Calculated properties

adsorbate-free Re(0001) surface, ordered monolayer of the carboxylic acid C13H26O2 (R-COOH → RCOO* + ½ H2, R = dodecyl), areal density 5.08 nm⁻², 1-molecule supercell by rev-vdW-DF2 (remark: this kind of calculation missed its lab check; such tilts were far too large) -> cant angle of the chains from the surface normal 32 °
tantalum diboride [No. 191], migration of the O interstitial, fastest diffusion direction, in the (001) plane, p(H2O) = p(H2) = 1 bar, assuming a dilute solution and no compound formation by r2SCAN+rVV10 + harmonic transition-state theory on rescaled r2SCAN geometries and vibrations (remark: not checked against measurements; the real crystal is probably full of vacancies, unlike this ideal one; a lower path may have been missed) -> log₁₀ of the permeability Φ (atoms m⁻¹ s⁻¹) at 100 °C -42.7, log₁₀ of the permeability Φ (atoms m⁻¹ s⁻¹) at 400 °C -14.8, log₁₀ of the permeability Φ (atoms m⁻¹ s⁻¹) at 800 °C -1.7
a single In adatom on bare TiN(111), ending in Ti by rev-vdW-DF2 (remark: the same calculation in r2SCAN+rVV10 missed its lab check on barriers; the search for paths was incomplete; the program warned about an electronic state) -> lowest hopping diffusion barrier 0.094 eV
wurtzite ZnO [P63mc], Cu on Zn's site next to Na on Zn's site, charge 0, spin 1, about Cs symmetry, nucleus: Zn with 4 O at 1.95 to 2.04 Å, 3.23 Å from the atom with the most spin, mean of 2 alike by r2SCAN on HSE06 geometries (remark: the isotropic part lacks core polarization) -> a_iso(⁶⁷Zn) -4.16 MHz, ⁶⁷Zn dipolar hyperfine coupling T (A∥ = a_iso + 2T) -0.69 MHz